First-principles data

formula & space group & system & theory & result & measured \\
\hline
Ru4GeSi3 & R3 & +1% biaxial strain in the (0001) plane & PET-OMAD-S (machine-learned potential) & volume 13.3 A^3/atom & - \\
Cd3SeTe2 & P3m1 & at 4.5 GPa & PBEsol+D3(BJ) & calculated smallest direct gap 0.391 eV & - \\
rock-salt KF & - & +2% strain applied along the [001] axis & GW (G0W0 from LDA) & calculated smallest direct gap 10.12 eV & unstrained KF (rock-salt, Fm-3m): band gap = 11.0 eV (approximate) \\
Zn2SbBr & R3m & - & DFT-LDA & formation energy from the elements -0.15 eV atom⁻¹ & - \\